First-principles data

We ran DFT-PBEsol on RuGe₂ in No. 64 and found that its near-Fermi-level density of states (DOS, window half-width ≈ 0.4 eV) is 0.590 states/eV per atom. We ran DFT-PBEsol on MnP-type iridium monosilicide and found that its near-Fermi-level density of states (DOS, window half-width ≈ 0.4 eV) is 0.359 states/eV per atom. When ordered NbW₀.₅Mo₀.₅Se₄ in No. 44 (+3% biaxial strain parallel to (010)) is calculated with DFT (LDA) (remark: doubtful), the near-Fermi-level density of states (DOS, window half-width ≈ 0.4 eV) is 0.403 states/eV per atom. We ran DFT-PBE on CaPbPt₆O₈ in No. 200 and found that its near-Fermi-level density of states (DOS, window half-width ≈ 0.4 eV) is 0.232 states/eV per atom. When GaInBN3 in P3m1 is calculated with rev-vdW-DF2, the near-Fermi-level density of states (DOS, window half-width ≈ 0.4 eV) is 0.385 states/eV per atom. We ran DFT-PBEsol on Pt7NiGe3Si5 in Pm (+2.4% biaxial strain in the (001) plane) and found that its near-Fermi-level density of states (DOS, window half-width ≈ 0.4 eV) is 0.270 states/eV per atom, its elastic strain energy is 13.18 meV per atom and its avg. in-plane stress (+ = tension) is 5.718 GPa. We ran LAK on TiTa₂AlC₂ in No. 156 and found that its near-Fermi-level density of states (DOS, window half-width ≈ 0.4 eV) is 0.310 states/eV per atom. We ran DFT (LDA) on Hf₅NbCN₅ in No. 156 (under an applied pressure of 4 GPa) and found that its near-Fermi-level density of states (DOS, window half-width ≈ 0.4 eV) is 0.296 states/eV per atom. We ran r²SCAN+rVV10 on ScMnCo in No. 38 (+1% biaxial strain parallel to (100)) and found that its near-Fermi-level density of states (DOS, window half-width ≈ 0.4 eV) is 0.806 states/eV per atom, its spin polarisation in the vicinity of the Fermi level is -19.94 % and its largest local magnetic moment (spin contribution) is 2.986 Bohr magnetons. We ran LAK on TaWO₄ in No. 113 (uniaxial ε_[100] = +3%, ε⊥ = 0) and found that its near-Fermi-level density of states (DOS, window half-width ≈ 0.4 eV) is 0.351 states/eV per atom. When W₅Ge₃ in No. 193 (+0.5% biaxial strain parallel to (10-10)) is calculated with DFT-PBEsol, the near-Fermi-level density of states (DOS, window half-width ≈ 0.4 eV) is 0.694 states/eV per atom, the elastic strain energy is 0.885 meV per atom and the avg. in-plane stress (+ = tension) is 1.812 GPa. We ran DFT-PBEsol on Ru₄Ir₃ in No. 156 and found that its near-Fermi-level density of states (DOS, window half-width ≈ 0.4 eV) is 0.873 states/eV per atom. When Ta₅MoN₆ in No. 187 (under biaxial strain of +2.4% in the (0001) plane, other dimensions fixed) is calculated with WC, the near-Fermi-level density of states (DOS, window half-width ≈ 0.4 eV) is 0.176 states/eV per atom. When FeGeSi in No. 46 ((110)-layered antiferromagnetic order) is calculated with DFT (LDA) (remark: doubtful), the near-Fermi-level density of states (DOS, window half-width ≈ 0.4 eV) is 0.807 states/eV per atom. When MoW₂S₉ in No. 65 is calculated with DFT-PBEsol, the near-Fermi-level density of states (DOS, window half-width ≈ 0.4 eV) is 0.584 states/eV per atom, the isotropic shear modulus μ (Hill approximation) is 40.05 GPa and the VRH Young's modulus is 102.1 GPa. When Sn3Pb9Si4 in P3m1 is calculated with DFT-PBEsol, the near-Fermi-level density of states (DOS, window half-width ≈ 0.4 eV) is 0.329 states/eV per atom.